According to r²SCAN + SOC, positive charge carriers (holes) in monoclinic ScOF (P2₁/c, No. 14) has an absolute Seebeck coefficient S(T = 900 K) at doping level N = 1e+18 cm⁻³ of 865 μV/K, an absolute Seebeck coefficient S(T = 900 K) at doping level N = 1e+19 cm⁻³ of 667 μV/K, an absolute Seebeck coefficient S(T = 900 K) at doping level N = 1e+20 cm⁻³ of 469 μV/K and an absolute Seebeck coefficient S(T = 900 K) at doping level N = 1e+21 cm⁻³ of 271 μV/K.
At the r²SCAN + SOC level, positive charge carriers (holes) in α-Ta₂SrO₆ (remark: The holes are so heavy that they may hop rather than move in bands, which the calculation assumes) shows an absolute Seebeck coefficient S(T = 900 K) at doping level N = 1e+18 cm⁻³ of 864 μV/K, an absolute Seebeck coefficient S(T = 900 K) at doping level N = 1e+19 cm⁻³ of 666 μV/K, an absolute Seebeck coefficient S(T = 900 K) at doping level N = 1e+20 cm⁻³ of 467 μV/K and an absolute Seebeck coefficient S(T = 900 K) at doping level N = 1e+21 cm⁻³ of 269 μV/K.
According to r²SCAN + SOC, holes in Hf2TiPt4Sb4 (I-42m) (remark: The undoped crystal's own electrons and holes change the coefficient by 10 μV/K or more up to 10¹⁸ per cm³ at 900 K, and the second set's often at heavier doping and lower temperature too. Those values hang on the gap, and on giving electrons and holes the same relaxation time. HSE06 gives these bands a gap of 1.19 eV) has an absolute Seebeck coefficient S(T = 900 K) at doping level N = 1e+18 cm⁻³ of 484 μV/K, an absolute Seebeck coefficient S(T = 900 K) at doping level N = 1e+19 cm⁻³ of 510 μV/K, an absolute Seebeck coefficient S(T = 900 K) at doping level N = 1e+20 cm⁻³ of 318 μV/K and an absolute Seebeck coefficient S(T = 900 K) at doping level N = 1e+21 cm⁻³ of 139 μV/K.
According to r²SCAN + SOC, CB electrons in SrSbF₅ (Pbcm, No. 57) has an absolute Seebeck coefficient S(T = 900 K) at doping level N = 1e+18 cm⁻³ of -680 μV/K, an absolute Seebeck coefficient S(T = 900 K) at doping level N = 1e+19 cm⁻³ of -482 μV/K, an absolute Seebeck coefficient S(T = 900 K) at doping level N = 1e+20 cm⁻³ of -289 μV/K and an absolute Seebeck coefficient S(T = 900 K) at doping level N = 1e+21 cm⁻³ of -116 μV/K.
At the HSE06 + SOC level, CB electrons in CdAg₂SiTeSe₃ (Cm, No. 8) shows an absolute Seebeck coefficient S(T = 900 K) at doping level N = 1e+18 cm⁻³ of -390 μV/K, an absolute Seebeck coefficient S(T = 900 K) at doping level N = 1e+19 cm⁻³ of -204 μV/K and an absolute Seebeck coefficient S(T = 900 K) at doping level N = 1e+20 cm⁻³ of -80 μV/K.
According to HSE06 + SOC, holes in Sr2InTaO6 (P21/c) has an absolute Seebeck coefficient S(T = 900 K) at doping level N = 1e+18 cm⁻³ of 872 μV/K, an absolute Seebeck coefficient S(T = 900 K) at doping level N = 1e+19 cm⁻³ of 674 μV/K, an absolute Seebeck coefficient S(T = 900 K) at doping level N = 1e+20 cm⁻³ of 476 μV/K and an absolute Seebeck coefficient S(T = 900 K) at doping level N = 1e+21 cm⁻³ of 279 μV/K.
According to r²SCAN + SOC, positive charge carriers (holes) in VBiCa₂O₆ (Cmc2₁, No. 36) has an absolute Seebeck coefficient S(T = 900 K) at doping level N = 1e+18 cm⁻³ of 776 μV/K, an absolute Seebeck coefficient S(T = 900 K) at doping level N = 1e+19 cm⁻³ of 577 μV/K, an absolute Seebeck coefficient S(T = 900 K) at doping level N = 1e+20 cm⁻³ of 378 μV/K and an absolute Seebeck coefficient S(T = 900 K) at doping level N = 1e+21 cm⁻³ of 176 μV/K.
According to HSE06 + SOC, holes in Ca4Te2SeS (P2/m) has an absolute Seebeck coefficient S(T = 900 K) at doping level N = 1e+18 cm⁻³ of 559 μV/K, an absolute Seebeck coefficient S(T = 900 K) at doping level N = 1e+19 cm⁻³ of 363 μV/K, an absolute Seebeck coefficient S(T = 900 K) at doping level N = 1e+20 cm⁻³ of 187 μV/K and an absolute Seebeck coefficient S(T = 900 K) at doping level N = 1e+21 cm⁻³ of 78 μV/K.
At the r²SCAN + SOC level, CB electrons in ordered Ge₀.₂₅Si₀.₇₅ (P4̄m2, No. 115) (remark: The undoped crystal's own electrons and holes change the coefficient by 10 μV/K or more up to 10¹⁸ per cm³ at 600 K and up to 10¹⁹ at 900 K, and the second set's often at heavier doping and lower temperature too. Those values hang on the gap, and on giving electrons and holes the same relaxation time. r2SCAN usually makes a gap too narrow. HSE06 gives these bands a gap of 0.89 eV) shows an absolute Seebeck coefficient S(T = 900 K) at doping level N = 1e+18 cm⁻³ of -30 μV/K, an absolute Seebeck coefficient S(T = 900 K) at doping level N = 1e+19 cm⁻³ of -348 μV/K, an absolute Seebeck coefficient S(T = 900 K) at doping level N = 1e+20 cm⁻³ of -235 μV/K and an absolute Seebeck coefficient S(T = 900 K) at doping level N = 1e+21 cm⁻³ of -108 μV/K.
According to r²SCAN + SOC, positive charge carriers (holes) in ordered MgTe₀.₅S₀.₅ (I4̄2d, No. 122) has an absolute Seebeck coefficient S(T = 900 K) at doping level N = 1e+18 cm⁻³ of 810 μV/K, an absolute Seebeck coefficient S(T = 900 K) at doping level N = 1e+19 cm⁻³ of 612 μV/K, an absolute Seebeck coefficient S(T = 900 K) at doping level N = 1e+20 cm⁻³ of 414 μV/K and an absolute Seebeck coefficient S(T = 900 K) at doping level N = 1e+21 cm⁻³ of 218 μV/K.
At the r²SCAN + SOC level, positive charge carriers (holes) in GaCdNd (P6̄2m, No. 189) (remark: The undoped crystal's own electrons and holes change the coefficient by 10 μV/K or more up to 10²⁰ per cm³ at 300 K, up to 10²¹ at 600 K and up to 10²¹ at 900 K, and the second set's often at heavier doping and lower temperature too. Those values, of which some even have their sign reversed, hang on the overlap, and on giving electrons and holes the same relaxation time. r2SCAN can close a real gap. In the DFT code and without spin-orbit coupling, HSE06 gives these bands no gap) shows an absolute Seebeck coefficient S(T = 900 K) at doping level N = 1e+18 cm⁻³ of -24 μV/K, an absolute Seebeck coefficient S(T = 900 K) at doping level N = 1e+19 cm⁻³ of -23 μV/K, an absolute Seebeck coefficient S(T = 900 K) at doping level N = 1e+20 cm⁻³ of -18 μV/K and an absolute Seebeck coefficient S(T = 900 K) at doping level N = 1e+21 cm⁻³ of 41 μV/K.
According to HSE06 + SOC, positive charge carriers (holes) in BeZnSe₂ (Pmn2₁, No. 31) has an absolute Seebeck coefficient S(T = 900 K) at doping level N = 1e+18 cm⁻³ of 613 μV/K, an absolute Seebeck coefficient S(T = 900 K) at doping level N = 1e+19 cm⁻³ of 416 μV/K, an absolute Seebeck coefficient S(T = 900 K) at doping level N = 1e+20 cm⁻³ of 231 μV/K and an absolute Seebeck coefficient S(T = 900 K) at doping level N = 1e+21 cm⁻³ of 97 μV/K.
At the HSE06 + SOC level, CB electrons in Sb₂O₅ (C2/c, No. 15) shows an absolute Seebeck coefficient S(T = 900 K) at doping level N = 1e+18 cm⁻³ of -468 μV/K, an absolute Seebeck coefficient S(T = 900 K) at doping level N = 1e+19 cm⁻³ of -274 μV/K and an absolute Seebeck coefficient S(T = 900 K) at doping level N = 1e+20 cm⁻³ of -109 μV/K.
According to HSE06 + SOC, positive charge carriers (holes) in ScNaS₂ (R3̄m, No. 166) has an absolute Seebeck coefficient S(T = 900 K) at doping level N = 1e+18 cm⁻³ of 697 μV/K, an absolute Seebeck coefficient S(T = 900 K) at doping level N = 1e+19 cm⁻³ of 500 μV/K, an absolute Seebeck coefficient S(T = 900 K) at doping level N = 1e+20 cm⁻³ of 305 μV/K and an absolute Seebeck coefficient S(T = 900 K) at doping level N = 1e+21 cm⁻³ of 132 μV/K.
At the HSE06 + SOC level, CB electrons in TlNaK₂F₆ (Fm3̄m, No. 225) shows an absolute Seebeck coefficient S(T = 900 K) at doping level N = 1e+18 cm⁻³ of -596 μV/K, an absolute Seebeck coefficient S(T = 900 K) at doping level N = 1e+19 cm⁻³ of -398 μV/K, an absolute Seebeck coefficient S(T = 900 K) at doping level N = 1e+20 cm⁻³ of -208 μV/K and an absolute Seebeck coefficient S(T = 900 K) at doping level N = 1e+21 cm⁻³ of -65 μV/K.
According to HSE06 + SOC, CB electrons in VNbCaO₆ (P3̄1c, No. 163) (remark: The electrons are so heavy that they may hop rather than move in bands, which the calculation assumes) has an absolute Seebeck coefficient S(T = 900 K) at doping level N = 1e+18 cm⁻³ of -867 μV/K, an absolute Seebeck coefficient S(T = 900 K) at doping level N = 1e+19 cm⁻³ of -669 μV/K, an absolute Seebeck coefficient S(T = 900 K) at doping level N = 1e+20 cm⁻³ of -470 μV/K and an absolute Seebeck coefficient S(T = 900 K) at doping level N = 1e+21 cm⁻³ of -271 μV/K.
According to HSE06 + SOC, CB electrons in elpasolite BiNaCs₂Cl₆ has an absolute Seebeck coefficient S(T = 900 K) at doping level N = 1e+18 cm⁻³ of -719 μV/K, an absolute Seebeck coefficient S(T = 900 K) at doping level N = 1e+19 cm⁻³ of -521 μV/K, an absolute Seebeck coefficient S(T = 900 K) at doping level N = 1e+20 cm⁻³ of -323 μV/K and an absolute Seebeck coefficient S(T = 900 K) at doping level N = 1e+21 cm⁻³ of -126 μV/K.
At the HSE06 + SOC level, CB electrons in Cd₂Hg₂MgTe₅ (I4̄m2, No. 119) shows an absolute Seebeck coefficient S(T = 900 K) at doping level N = 1e+18 cm⁻³ of -328 μV/K and an absolute Seebeck coefficient S(T = 900 K) at doping level N = 1e+19 cm⁻³ of -158 μV/K.
At the r²SCAN + SOC level, positive charge carriers (holes) in CdCuAgSiSe₄ (I4̄, No. 82) (remark: The undoped crystal's own electrons and holes change the coefficient by 10 μV/K or more up to 10¹⁸ per cm³ at 600 K and up to 10¹⁹ at 900 K, and the second set's often at heavier doping and lower temperature too. Those values, of which some even have their sign reversed, hang on the gap, and on giving electrons and holes the same relaxation time. r2SCAN usually makes a gap too narrow. HSE06 gives these bands a gap of 1.32 eV) shows an absolute Seebeck coefficient S(T = 900 K) at doping level N = 1e+18 cm⁻³ of -147 μV/K, an absolute Seebeck coefficient S(T = 900 K) at doping level N = 1e+19 cm⁻³ of 495 μV/K, an absolute Seebeck coefficient S(T = 900 K) at doping level N = 1e+20 cm⁻³ of 376 μV/K and an absolute Seebeck coefficient S(T = 900 K) at doping level N = 1e+21 cm⁻³ of 194 μV/K.
According to r²SCAN + SOC, electrons in Nb2Ir2InSb (I-42d) (remark: The undoped crystal's own electrons and holes change the coefficient by 10 μV/K or more up to 10¹⁸ per cm³ at 600 K and up to 10¹⁹ at 900 K, and the second set's often at heavier doping and lower temperature too. Those values hang on the gap, and on giving electrons and holes the same relaxation time. HSE06 gives these bands a gap of 1.00 eV) has an absolute Seebeck coefficient S(T = 900 K) at doping level N = 1e+18 cm⁻³ of -176 μV/K, an absolute Seebeck coefficient S(T = 900 K) at doping level N = 1e+19 cm⁻³ of -360 μV/K, an absolute Seebeck coefficient S(T = 900 K) at doping level N = 1e+20 cm⁻³ of -222 μV/K and an absolute Seebeck coefficient S(T = 900 K) at doping level N = 1e+21 cm⁻³ of -79 μV/K.
According to r²SCAN + SOC, CB electrons in PbAgLa (P6₃mc, No. 186) (remark: The undoped crystal's own electrons and holes change the coefficient by 10 μV/K or more up to 10²¹ per cm³ at 300 K, up to 10²¹ at 600 K and up to 10²¹ at 900 K, and the second set's often at heavier doping and lower temperature too. Those values hang on the overlap, and on giving electrons and holes the same relaxation time. r2SCAN can close a real gap) has an absolute Seebeck coefficient S(T = 900 K) at doping level N = 1e+18 cm⁻³ of -36 μV/K, an absolute Seebeck coefficient S(T = 900 K) at doping level N = 1e+19 cm⁻³ of -38 μV/K, an absolute Seebeck coefficient S(T = 900 K) at doping level N = 1e+20 cm⁻³ of -53 μV/K and an absolute Seebeck coefficient S(T = 900 K) at doping level N = 1e+21 cm⁻³ of -88 μV/K.
At the r²SCAN + SOC level, CB electrons in Sn₂Al₂Sr₃ (Immm, No. 71) (remark: The undoped crystal's own electrons and holes change the coefficient by 10 μV/K or more up to 10²¹ per cm³ at 300 K, up to 10²¹ at 600 K and up to 10²¹ at 900 K, and the second set's often at heavier doping and lower temperature too. Those values hang on the overlap, and on giving electrons and holes the same relaxation time. r2SCAN can close a real gap. HSE06 gives these bands no gap) shows an absolute Seebeck coefficient S(T = 900 K) at doping level N = 1e+18 cm⁻³ of -10 μV/K, an absolute Seebeck coefficient S(T = 900 K) at doping level N = 1e+19 cm⁻³ of -10 μV/K, an absolute Seebeck coefficient S(T = 900 K) at doping level N = 1e+20 cm⁻³ of -9 μV/K and an absolute Seebeck coefficient S(T = 900 K) at doping level N = 1e+21 cm⁻³ of -8 μV/K.
According to HSE06 + SOC, positive charge carriers (holes) in Pd₂Ni₂TiZrHfAs₄ (Pm, No. 6) has an absolute Seebeck coefficient S(T = 900 K) at doping level N = 1e+18 cm⁻³ of -7 μV/K, an absolute Seebeck coefficient S(T = 900 K) at doping level N = 1e+19 cm⁻³ of -6 μV/K, an absolute Seebeck coefficient S(T = 900 K) at doping level N = 1e+20 cm⁻³ of 2 μV/K and an absolute Seebeck coefficient S(T = 900 K) at doping level N = 1e+21 cm⁻³ of 44 μV/K.
At the r²SCAN + SOC level, positive charge carriers (holes) in Mg₃Ba₂F₁₀ (C2/m, No. 12) (remark: The holes are so heavy that they may hop rather than move in bands, which the calculation assumes) shows an absolute Seebeck coefficient S(T = 900 K) at doping level N = 1e+18 cm⁻³ of 879 μV/K, an absolute Seebeck coefficient S(T = 900 K) at doping level N = 1e+19 cm⁻³ of 680 μV/K, an absolute Seebeck coefficient S(T = 900 K) at doping level N = 1e+20 cm⁻³ of 482 μV/K and an absolute Seebeck coefficient S(T = 900 K) at doping level N = 1e+21 cm⁻³ of 286 μV/K.
According to HSE06 + SOC, CB electrons in BaSe₂ (C2/c, No. 15) has an absolute Seebeck coefficient S(T = 900 K) at doping level N = 1e+18 cm⁻³ of -734 μV/K, an absolute Seebeck coefficient S(T = 900 K) at doping level N = 1e+19 cm⁻³ of -535 μV/K, an absolute Seebeck coefficient S(T = 900 K) at doping level N = 1e+20 cm⁻³ of -337 μV/K and an absolute Seebeck coefficient S(T = 900 K) at doping level N = 1e+21 cm⁻³ of -133 μV/K.
At the r²SCAN + SOC level, holes in CaHfO3 (R-3c) shows an absolute Seebeck coefficient S(T = 900 K) at doping level N = 1e+18 cm⁻³ of 827 μV/K, an absolute Seebeck coefficient S(T = 900 K) at doping level N = 1e+19 cm⁻³ of 629 μV/K, an absolute Seebeck coefficient S(T = 900 K) at doping level N = 1e+20 cm⁻³ of 435 μV/K and an absolute Seebeck coefficient S(T = 900 K) at doping level N = 1e+21 cm⁻³ of 262 μV/K.
According to HSE06 + SOC, electrons in NaY(PO4)F (C2/m) has an absolute Seebeck coefficient S(T = 900 K) at doping level N = 1e+18 cm⁻³ of -556 μV/K, an absolute Seebeck coefficient S(T = 900 K) at doping level N = 1e+19 cm⁻³ of -359 μV/K and an absolute Seebeck coefficient S(T = 900 K) at doping level N = 1e+20 cm⁻³ of -176 μV/K.
According to r²SCAN + SOC, positive charge carriers (holes) in zinc-blende Ge₀.₅Si₀.₅ (remark: The undoped crystal's own electrons and holes change the coefficient by 10 μV/K or more up to 10¹⁹ per cm³ at 900 K, and the second set's often at heavier doping and lower temperature too. Those values hang on the gap, and on giving electrons and holes the same relaxation time. r2SCAN usually makes a gap too narrow. HSE06 gives these bands a gap of 1.04 eV) has an absolute Seebeck coefficient S(T = 900 K) at doping level N = 1e+18 cm⁻³ of 197 μV/K, an absolute Seebeck coefficient S(T = 900 K) at doping level N = 1e+19 cm⁻³ of 404 μV/K, an absolute Seebeck coefficient S(T = 900 K) at doping level N = 1e+20 cm⁻³ of 234 μV/K and an absolute Seebeck coefficient S(T = 900 K) at doping level N = 1e+21 cm⁻³ of 88 μV/K.
According to r²SCAN + SOC, CB electrons in K₃Sb₂N₂O₆F₇ (C2/m, No. 12) has an absolute Seebeck coefficient S(T = 900 K) at doping level N = 1e+18 cm⁻³ of -739 μV/K, an absolute Seebeck coefficient S(T = 900 K) at doping level N = 1e+19 cm⁻³ of -541 μV/K, an absolute Seebeck coefficient S(T = 900 K) at doping level N = 1e+20 cm⁻³ of -341 μV/K and an absolute Seebeck coefficient S(T = 900 K) at doping level N = 1e+21 cm⁻³ of -130 μV/K.
According to r²SCAN + SOC, holes in C7H7LaN2O8 (P-1) (remark: The holes are so heavy that they may hop rather than move in bands, which the calculation assumes) has an absolute Seebeck coefficient S(T = 900 K) at doping level N = 1e+18 cm⁻³ of 836 μV/K, an absolute Seebeck coefficient S(T = 900 K) at doping level N = 1e+19 cm⁻³ of 638 μV/K, an absolute Seebeck coefficient S(T = 900 K) at doping level N = 1e+20 cm⁻³ of 440 μV/K and an absolute Seebeck coefficient S(T = 900 K) at doping level N = 1e+21 cm⁻³ of 248 μV/K.
According to r²SCAN + SOC, CB electrons in wolframite-type WZnO₄ has an absolute Seebeck coefficient S(T = 900 K) at doping level N = 1e+18 cm⁻³ of -726 μV/K, an absolute Seebeck coefficient S(T = 900 K) at doping level N = 1e+19 cm⁻³ of -528 μV/K, an absolute Seebeck coefficient S(T = 900 K) at doping level N = 1e+20 cm⁻³ of -332 μV/K and an absolute Seebeck coefficient S(T = 900 K) at doping level N = 1e+21 cm⁻³ of -155 μV/K.
At the r²SCAN + SOC level, positive charge carriers (holes) in ZnCd₂Se₂S (Cmc2₁, No. 36) shows an absolute Seebeck coefficient S(T = 900 K) at doping level N = 1e+18 cm⁻³ of 682 μV/K, an absolute Seebeck coefficient S(T = 900 K) at doping level N = 1e+19 cm⁻³ of 485 μV/K, an absolute Seebeck coefficient S(T = 900 K) at doping level N = 1e+20 cm⁻³ of 293 μV/K and an absolute Seebeck coefficient S(T = 900 K) at doping level N = 1e+21 cm⁻³ of 132 μV/K.